compound	symmetry	experiment	method	result
Cr3Si-type Ta₃Si	-	Ta3Si (PTi3 type, P42/n): density 14.11 g/cm³	r2SCAN	density 14.31 g/cm^3; energy of cohesion 7.44 eV per atom; density of states at the Fermi level 1.152 per eV per atom
ScPt₅Si	P4/mmm, No. 123	-	r2SCAN	density 15.89 g/cm^3; E_hull (compound itself excluded from the hull) -26 meV/atom; energy of cohesion 6.32 eV per atom; density of states at the Fermi level 0.31 per eV per atom
AlZr3Ge2Te3	Pmm2	-	r2SCAN+rVV10	density 7.05 g/cm^3; E_hull (compound itself excluded from the hull) 16 meV/atom; energy of cohesion 5.02 eV per atom; density of states at the Fermi level 0.28 per eV per atom
SrThSc₂IrGeN	P4/nmm, No. 129	-	r2SCAN	density 7.68 g/cm^3; energy of cohesion 5.73 eV per atom; density of states at the Fermi level 0.31 per eV per atom